Computed values

Calculations on the product complex of the gas-phase protolysis NiCp(NO) + HCl → NiCl(NO) + CpH (singlet) with ωB97X-D3(BJ) (remark: spin-contaminated) yield an entropy change from the isolated reactants at 298 K and 1 bar of -100.1 J/(mol K), a Hirshfeld partial charge summed over the first reactant's atoms of 0.29 e and a first-reactant net spin population, absolute value of 0.05.
With ωB97X-D3(BJ), we obtain for an intermediate of the gas-phase silylation Cu(dmap)2 + SiH2Cl2 → Cu(SiHCl2)(dmap) + Hdmap (doublet, whose only reacting bonds are the old Cu-O and the new H-O; Hdmap: 1-dimethylamino-2-propanol, dmap: 1-dimethylamino-2-propoxide) an entropy change from the isolated reactants at 298 K and 1 bar of -174.6 J/(mol K), an additional inter-reactant Cu–Cl bond distance of 2.69 Å, a bond order (Mayer) of the additional Cu···Cl bonding interaction between the reactants of 0.26, a Hirshfeld partial charge summed over the first reactant's atoms of 0.40 e and a fragment spin population of reactant 1 of 1.00.
With ωB97X-D3(BJ), we obtain for the product complex of the gas-phase ligand exchange Sb(N(CH3)2)3 + Al(CH3)3 → Sb(N(CH3)2)2(CH3) + Al(N(CH3)2)(CH3)2 (singlet) an entropy change from the isolated reactants at 298 K and 1 bar of -217.1 J/(mol K), an additional inter-reactant N–Al bond distance of 1.99 Å, a bond order (Mayer) of the additional N···Al bonding interaction between the reactants of 0.52 and a Hirshfeld partial charge summed over the first reactant's atoms of 0.10 e.
With ωB97X-D3(BJ), we obtain for the reactant complex of the gas-phase addition MoO2(acac)2 + BH3 → MoH(O)(BH2O)(acac)2 (singlet; acac: acetylacetonate) an entropy change from the isolated reactants at 298 K and 1 bar of -146.0 J/(mol K) and a Hirshfeld partial charge summed over the first reactant's atoms of 0.38 e.